Computed values

| Crystal | Case | Theory | Remark | NQCC C_Q for ¹⁷O [MHz] | ηQ |
|---|---|---|---|---|---|
| a-InGaO (In:Ga = 1:2) | O atom (bonded to 1 In and 2 Ga; 2.68 Å from the defect) at interstitial H (charge -1; as H on metal; nearest metals Ga at 1.6 Å, Ga at 2.2 Å, Ga at 2.6 Å, In at 2.8 Å and Ga at 3.1 Å) | r2SCAN meta-GGA | such values missed their lab check; a learned potential made the glass; usually not the lowest form at this charge | 5.05 | 0.26 |